DFT results

cesium yttrium bismuth sulfide (Cs2YBiS4) (P2/m, #10) by PBEsol -> transverse speed of sound in a polycrystal 2.241 km/s, elastic Debye temperature 241.8 K
Mg2Sn2P3As (C2) by r²SCAN -> transverse speed of sound in a polycrystal 2.777 km/s, elastic Debye temperature 313.0 K
lead zinc oxide (PbZn2O3) (Immm, #71) by HSEsol -> transverse speed of sound in a polycrystal 2.491 km/s, elastic Debye temperature 361.2 K
yttrium silver selenide (YAgSe2) (C2/m, #12) by PBEsol -> transverse speed of sound in a polycrystal 1.831 km/s, elastic Debye temperature 209.2 K
ordered ScAs0.5Sb0.5 (P4/mmm, #123) by PBEsol -> transverse speed of sound in a polycrystal 2.928 km/s, elastic Debye temperature 344.4 K
Pt2PdMn3 intermetallic (P3m1, #156) by r²SCAN (remark: not the ground state) -> transverse speed of sound in a polycrystal 1.968 km/s, elastic Debye temperature 265.4 K
scandium lanthanum selenide (ScLaSe3) (P21/m, #11) by r²SCAN -> transverse speed of sound in a polycrystal 2.111 km/s, elastic Debye temperature 232.7 K
sodium nickel hydride (Na2NiH4) (I4/mmm, #139) by PBEsol (remark: doubtful) -> transverse speed of sound in a polycrystal 3.291 km/s, elastic Debye temperature 508.7 K